Simulation summary

- InGaZnO4 with an amorphous structure, O atom (bonded to 3 In and 1 Zn; 2.39 Å from the defect) at interstitial H (charge -1; as H on metal; nearest metals Ga at 1.6 Å, In at 2.5 Å, In at 2.8 Å, In at 3.1 Å and Ga at 3.2 Å): r²SCAN (remark: not checked against measurements; a learned potential made the glass; usually not the lowest form at this charge; without the cell's charged background, about 0.2 eV higher per unit of positive charge; with the core hole its sign may differ) initial-state O 1s binding-energy shift (relative to its element's mean in the defect-free film) -0.27 eV, initial-state O 1s binding-energy shift (relative to the same atom without the defect) -0.30 eV